Crystal; Symmetry; Theory; Cohesive energy per atom [eV atom⁻¹]; experiment
Heusler Ni₂HfAl; Fm3̄m; r²SCAN; 5.47; -
β-Ga2O3; C2/m; r²SCAN; 4.88; cohesive energy 4.94 eV per atom (heats of formation)